{"formula": "GaAl₂NP₂", "sg": "No. 44", "case": "under 3 GPa", "xc": "PBEsol", "remark": "without LO-TO splitting", "top optical phonon [cm⁻¹]": 714}
{"formula": "Mo7Ag", "sg": "P4/mmm", "xc": "r²SCAN", "density of states within about 0.2 eV of the Fermi level [states/eV per atom]": 0.799}
{"formula": "Au7Co", "sg": "Fm-3m", "xc": "PBEsol", "remark": "not the ground state; without LO-TO splitting", "top optical phonon [cm⁻¹]": 170}
{"formula": "Ga₂B₂N₂SbAs", "sg": "No. 8", "xc": "HISS", "theoretical band gap [eV]": 0.0}
{"formula": "Mg₃CdO₂S₂", "sg": "No. 5", "xc": "LDA", "volume [Å³ per atom]": 17}
{"formula": "In₂Si₂Te₃S₃", "sg": "No. 8", "xc": "HSE06+D3(BJ)", "energy of formation [eV per atom]": -0.5}
{"formula": "CSi₃", "sg": "No. 187", "xc": "MEAM (force field)", "remark": "without LO-TO splitting", "top optical phonon [cm⁻¹]": 833}
{"formula": "Mo₂AlRh", "sg": "No. 123", "xc": "PBEsol", "resistivity times mean free path, ρλ (in the basal plane) [10⁻¹⁶ Ω m²]": 9.663, "resistivity times mean free path, ρλ (along c) [10⁻¹⁶ Ω m²]": 12.38}